Task: estimate the PET-OMAD-S (machine-learned potential) result for Ga₄AlBN₆ in R3, rhombohedral.
Answer: elastic stiffness constant C44 109.9 GPa, Poisson's ratio (Hill) 0.252, Vickers hardness HV from an empirical formula 18.44 GPa, polycrystalline longitudinal sound velocity 8.216 km/s, S-wave velocity of the polycrystalline material 4.731 km/s and Debye temperature derived from elastic moduli 722.0 K